{"compound": "Au1 N1 Ni1 Sr2", "space_group": "P4/mmm, no. 123", "method": "PBEsol", "room-temperature resistivity [μΩ-cm]": 13.8}
{"compound": "MgScAu2", "space_group": "Fm-3m", "method": "r2SCAN", "room-temperature resistivity [μΩ-cm]": 12.7}
{"compound": "C2 N3 Zr5", "space_group": "P-6m2, no. 187", "system": "cell parameters taken from Nb5C2N3", "method": "r2SCAN", "room-temperature resistivity [μΩ-cm]": 37.9}
{"compound": "Ca1 Co2 Ge1 P1", "space_group": "I4mm, no. 107", "system": "cell parameters taken from SrCo2GeP", "method": "r2SCAN", "room-temperature resistivity [μΩ-cm]": 33.2}
{"compound": "Lu2 N3 Zr1", "space_group": "P-3m1, no. 164", "method": "PBEsol", "room-temperature resistivity [μΩ-cm]": 17.7}
{"compound": "Ir7 Sn1", "space_group": "Fm-3m, no. 225", "method": "r2SCAN", "room-temperature resistivity [μΩ-cm]": 10.9}
{"compound": "Hf1 V1 W1", "space_group": "P3m1, no. 156", "system": "cell parameters taken from TiVW", "method": "r2SCAN", "room-temperature resistivity [μΩ-cm]": 25.6}
{"compound": "Mo1 Ru2 Ti3", "space_group": "Cmmm, no. 65", "method": "PBEsol", "room-temperature resistivity [μΩ-cm]": 13.6}
{"compound": "Al1 O1 Sc3", "space_group": "Pm-3m, no. 221", "method": "PBEsol", "room-temperature resistivity [μΩ-cm]": 26.9}
{"compound": "Pd3B", "space_group": "P6322", "method": "PBEsol", "room-temperature resistivity [μΩ-cm]": 9.9, "experiment": "Pd3B (Pnma): resistivity = 10 μΩ cm (293 K)"}
{"compound": "S1 Y2", "space_group": "P4/nmm, no. 129", "method": "PBEsol", "room-temperature resistivity [μΩ-cm]": 73.9}
{"compound": "rock-salt tantalum carbide", "space_group": "Fm-3m, no. 225", "method": "r2SCAN", "remark": "doubtful", "room-temperature resistivity [μΩ-cm]": 19.8, "experiment": "resistivity = 30 μΩ cm (fcc, 293 K)"}
{"compound": "Al2 Ir1 Ru3 Ti2", "space_group": "I-4m2, no. 119", "method": "PBEsol", "room-temperature resistivity [μΩ-cm]": 16.0}
{"compound": "Ag2 La1 Zn3", "space_group": "P6/mmm, no. 191", "method": "PBEsol", "room-temperature resistivity [μΩ-cm]": 22.9}
{"compound": "Cu1 Mg1 Pt1 Ti1", "space_group": "I-4m2, no. 119", "system": "cell parameters taken from MgTiIrPt", "method": "PBEsol", "room-temperature resistivity [μΩ-cm]": 37.1}
{"compound": "Zr2TiVN4", "space_group": "P3m1", "system": "on the lattice of Zr2TiNbN4", "method": "r2SCAN", "remark": "doubtful", "room-temperature resistivity [μΩ-cm]": 154.2}